With LC-ωPBE-D3(BJ)/SMD//B3LYP-D4, we obtain for aqueous HF-assisted peracetic acid oxidation of the Si-H bond of SiH2(GeH3)-H, a cluster model for SiGe (multi-step oxidation pathway, 3 extra explicit waters, 1 mol L⁻¹ pre-associated etchant) (remark: this method missed its lab check) a ΔG‡(25 °C, largest rise from reactants or any earlier minimum) of 158.2 kJ/mol and a common logarithm of the transition-state theory (TST) rate per bond per second with 1 molar pre-associated etchant at 25 °C of -14.9.

With LC-ωPBE-D3(BJ)/SMD//B3LYP-D4, we obtain for the wet-etch reaction in which aqueous F⁻ breaks the Si-Si bond of silicon modeled as a SiF3-SiH(SiH3)2 cluster (with 3 extra explicit water molecules and 1 M etchant, via an associative route) (remark: this method missed its lab check) a ΔG‡(25 °C, largest rise from reactants or any earlier minimum) of 74.7 kJ/mol and a log10 k (Eyring, per bond, k in s⁻¹, 25 °C, 1 M etchant) of -0.3.

Calculations on OH⁻ attack on a Si(OH)3-N(CH3)SiH3 cluster representing SiCN with Si–N bond rupture in aqueous medium (with 3 extra explicit water molecules and 1 M etchant, via an associative route) with ωB97M-V/SMD//B3LYP-D4 (remark: this method missed its lab check; ωB97M-V's Si-N barriers are far below those from measured etch rates) yield a ΔG‡(25 °C, largest rise from reactants or any earlier minimum) of 58.5 kJ/mol, a log10 k (Eyring, per bond, k in s⁻¹, 25 °C, 1 M etchant) of 2.5 and a base-10 logarithm of the second-order rate constant per bond in L/(mol·s) from the Eyring equation at 25 °C and infinite dilution of 4.9.

With r2SCAN-D4/SMD//B3LYP-D4, we obtain for the aqueous cleavage of the Si-O bond of Si(OH)F2-OH by HO2⁻ (keeping its O-O bond) (with 3 extra explicit water molecules and 1 M etchant, via an associative route) (remark: this method missed its lab check) an activation free energy at 25 °C (largest rise from the reactants or any earlier minimum, on or off the pathway) of 82.5 kJ/mol and a log10 k (Eyring, per bond, k in s⁻¹, 25 °C, 1 M etchant) of -1.7.

With LC-ωPBE-D3(BJ)/SMD//B3LYP-D4, we obtain for Si–N bond cleavage in the silicon nitride cluster model SiH(OH)2-NHSiH3 by F⁻ with NH4⁺ in aqueous solution (3 additional explicit water molecules, 1 M preassociated etchant, associative pathway) (remark: this method missed its lab check; ωB97M-V's Si-N barriers are far below those from measured etch rates) a ΔG‡(25 °C, largest rise from reactants or any earlier minimum) of 58.3 kJ/mol and a common logarithm of the transition-state theory (TST) rate per bond per second with 1 molar pre-associated etchant at 25 °C of 2.6.

Calculations on the aqueous oxidation of the Ge-Ge bond of Ge(OH)3-GeH3 (a cluster model of germanium) by H2O2 with NH3 (3 further explicit waters, etchant at 1 mol/L, its parts already together, multistep oxidation) with ωB97M-V/SMD//B3LYP-D4 (remark: this method missed its lab check; probably too high, as this functional overestimates saddles with a long O-O bond; ωB97M-V's barriers for Ge and SiGe are far above those from measured etch rates) yield a ΔG‡(25 °C, largest rise from reactants or any earlier minimum) of 105.0 kJ/mol and a common logarithm of the transition-state theory (TST) rate per bond per second with 1 molar pre-associated etchant at 25 °C of -5.6.

Calculations on aqueous-phase scission of the aluminum–arsenic bond in AlCl2(H2O)-AsH2 (a molecular model for AlAs) by H3PO4 (3 further explicit waters, etchant at 1 mol/L, a second alternative to the lowest path found, a path on which the metal first binds the new group) with ωB97M-V/C-PCM//B3LYP-D4 (remark: this method missed its lab check; the metal has fewer neighbors than in many solids, so may react far more easily than its film; the metal may hold too few waters; ωB97M-V's barriers on metals are below measured ones) yield a ΔG‡(25 °C, largest rise from reactants or any earlier minimum) of 24.2 kJ/mol.

Calculations on HF2⁻-induced Si–Si cleavage of SiH(SiH3)2-SiH3 in water (cluster model for Si) (extra explicit waters: 6, etchant: 1 M, mechanism: associative, path: alternative to the lowest found) with LC-ωPBE-D3(BJ)/SMD//B3LYP-D4 (remark: this method missed its lab check) yield a ΔG‡(25 °C, largest rise from reactants or any earlier minimum) of 143.8 kJ/mol.

With r2SCAN-D4/SMD//B3LYP-D4, we obtain for the rupture of the Zr–O linkage of Zr(OSiH3)2(OH)–OSiH3 (a molecular model of zirconium silicate) on reaction with HCl in water (pathway with the new ligand coordinating to the metal first, 3 additional explicit waters, preformed etchant complex at 1 mol/L) (remark: this method missed its lab check; B3LYP-D4 and ωB97M-V disagree, so the saddle may be misplaced; the metal has fewer neighbors than in many solids, so may react far more easily than its film; the metal may hold too few waters; ωB97M-V's barriers on metals are below measured ones; forms with a further bridge, which can be much lower, were left out) a ΔG‡(25 °C, largest rise from reactants or any earlier minimum) of 62.3 kJ/mol and a common logarithm of the transition-state theory (TST) rate per bond per second with 1 molar pre-associated etchant at 25 °C of 1.9.

Calculations on the aqueous cleavage of the Si-O bond of SiF3-OSi(OH)F2 (a cluster model of SiO2) by water (helped by H3PO4) (3 further explicit waters, etchant at 1 mol/L, associative path) with PBE0-D3(BJ)/SMD//B3LYP-D4 (remark: this method missed its lab check; a lower path may exist) yield an activation free energy at 25 °C (largest rise from the reactants or any earlier minimum, on or off the pathway) of 50.1 kJ/mol and a log10 k (Eyring, per bond, k in s⁻¹, 25 °C, 1 M etchant) of 4.0.

Calculations on the aqueous cleavage of the Ga-O bond of Ga(OH)2(H2O)-OSn(OH)3 (a cluster model of an oxide of In, Ga, Zn or Sn, such as IGZO or ITO) by water (model with 3 extra explicit waters, bond hydrolysis in pure water) with PBE0-D3(BJ)/SMD//B3LYP-D4 (remark: this method missed its lab check; the metal has fewer neighbors than in many solids, so may react far more easily than its film; the metal may hold too few waters; ωB97M-V's barriers on metals are below measured ones; forms with a further bridge, which can be much lower, were left out) yield a ΔG‡(25 °C, largest rise from reactants or any earlier minimum) of 29.9 kJ/mol and a common logarithm of the transition-state theory (TST) rate per bond per second in pure water at 25 °C of 7.6.

Calculations on the aqueous cleavage of the Si-N bond of Si(SiH3)2(NH2)-NHSiH3 (a cluster model of silicon-rich nitride) by HF with H3O⁺ (3 further explicit waters, etchant at 1 mol/L, its parts already together, associative path) with PBE0-D3(BJ)/SMD//B3LYP-D4 (remark: this method missed its lab check; probably overstates the barrier, as another protonated group would leave first; rough, as its top isn't a saddle; ωB97M-V's Si-N barriers are far below those from measured etch rates) yield a ΔG‡(25 °C, largest rise from reactants or any earlier minimum) of 23.4 kJ/mol and a common logarithm of the transition-state theory (TST) rate per bond per second with 1 molar pre-associated etchant at 25 °C of 8.7.